Computed values

When Nb2LiNaS4 (P-3m1) is calculated with HSE06 hybrid DFT, the min. optical phonon freq. at Γ (imag. as negative) is 56.33 cm-1.
When MgTi2C (R-3m) is calculated with PET-OMAD-S (machine-learned potential), the min. optical phonon freq. at Γ (imag. as negative) is 129.6 cm-1.